formula, space group, system, method, remark, ²⁷Al isotropic hyperfine coupling constant [MHz], ²⁷Al anisotropic hyperfine constant b (A∥ = a + 2b) [MHz]
corundum (Al₂O₃), -, "Ta interstitial, charge +2, spin 1/2, about Ci symmetry, nucleus: Al with 6 O at 1.80 to 2.01 Å, 2.9 Å from the atom with the most spin, mean of 2 alike", DFT-HSE06, this charge is never the stable one; the isotropic part lacks core polarization, 8.92, 0.58
wurtzite AlN, P63mc, "Zr on Al's site next to interstitial H, charge +1, spin 1/2, about Cs symmetry, nucleus: Al with 4 N at 1.88 to 1.90 Å, 4.06 Å from the atom with the most spin", r²SCAN on HSE06 geometries, this charge is never the stable one; the isotropic part lacks core polarization, 20.6, 2.17